interstitial S in the subsurface of Si/Ti-terminated TiSi(210), axes b < c < a, 1.0 S atoms/nm², most stable site up to 2.15 Å deep by rev-vdW-DF2 (remark: metastable, as a structure with a displaced host atom lies over 1 eV lower) -> height of S above the clean surface's top atoms -1.63 Å, distance from S to the nearest Ti 2.22 Å, distance from S to the nearest Si 2.41 Å, Bader charge of S -1.34 e
S substituting for one Ni atom at a depth of 5.0 Å in Ni/Si-terminated NiSi(010), shortest axis b, longest axis c by rev-vdW-DF2 -> height of S above the clean surface's top atoms -4.90 Å, displacement of S from the lattice site 0.60 Å, distance from S to the nearest Si 2.25 Å, distance from S to the nearest Ni 2.25 Å, Bader charge of S -1.23 e, largest displacement of a host atom 0.35 Å
one sulfur atom incorporated on the ruthenium sublattice of RuAl at 2.1 Å below the Al/Ru-terminated (110) face by rev-vdW-DF2 -> height of S above the clean surface's top atoms -1.53 Å, displacement of S from the lattice site 0.78 Å, distance from S to the nearest Ru 2.33 Å, distance from S to the nearest Al 2.53 Å, Bader charge of S -0.88 e, largest displacement of a host atom 0.71 Å
Si/Ti-terminated C54-TiSi<sub>2</sub>(131) with one Ti atom at 2.8 Å depth replaced by S, lattice parameters a < b < c, S moves off the lattice site on relaxation by rev-vdW-DF2 (remark: metastable, as a structure with a displaced host atom lies lower) -> height of S above the clean surface's top atoms -2.52 Å, displacement of S from the lattice site 0.97 Å, distance from S to the nearest Si 2.18 Å, distance from S to the nearest Ti 2.49 Å, Bader charge of S -1.30 e, largest displacement of a host atom 0.49 Å
one S_N substitutional defect at 4.3 Å depth under the TiN(100) surface by rev-vdW-DF2 -> height of S above the clean surface's top atoms -4.23 Å, displacement of S from the lattice site 0.06 Å, distance from S to the nearest Ti 2.29 Å, Bader charge of S -1.23 e, largest displacement of a host atom 0.27 Å
atomic S on the Ta(110) surface, 1.6 S atoms/nm², most stable site by rev-vdW-DF2 -> height of S above the clean surface's top atoms 1.70 Å, distance from S to the nearest Ta 2.43 Å, Bader charge of S -1.00 e
S in place of one N atom in the top plane of the N-terminated ε-TaN(10-11) surface by rev-vdW-DF2 -> height of S above the clean surface's top atoms 0.70 Å, displacement of S from the lattice site 0.71 Å, distance from S to the nearest Ta 2.43 Å, Bader charge of S -1.03 e, largest displacement of a host atom 0.09 Å